Calculations on the gas-phase reaction SiMe3 → SiMe2 + Me with ωB97M(2)//PBE0-D3(BJ) yield a bond dissociation enthalpy at 298 K of 264.6 kJ/mol. Calculations on an N dangling bond (backed by three Ga) near the interface of HfO2 on GaN(0001) (1.2 Å into the GaN from interface 2, the N face, (000-1), of GaN against HfO2) with HISS (remark: one site in one model; shallow levels aren't counted) yield a stable charge with the Fermi level at the VBM of GaN of 0.00 e and a stable charge with the Fermi level at the CBM of GaN of -1 e.